zinc(II) oxide, vacancy–H defect pair (V_Zn–H_i), charge 0, spin 1/2, about C1 symmetry, nucleus: Zn with 4 O at 1.93 to 2.01 Å, 2.01 Å from the atom with the most spin | PBEsol on HSE06 geometries | ⁶⁷Zn quadrupolar coupling constant C_Q 8.92 MHz | site spin magnetisation (Voronoi-cell integration) 0.017 electrons
IGZO (space group P2/m), Ga–vacancy defect pair (GaZn–VZn), Ga and Zn ordered in rows, charge 0, spin 1/2, about Cs symmetry, nucleus: Zn with 4 O at 1.96 to 2.02 Å, 4.38 Å from the atom with the most spin | HSE (remark: this charge is never the stable one) | ⁶⁷Zn quadrupolar coupling constant C_Q 6.21 MHz | η_Q 0.11 | site spin magnetisation (Voronoi-cell integration) 0.002 electrons | atomic d spin population ρ_d (PAW sphere) 0.002 electrons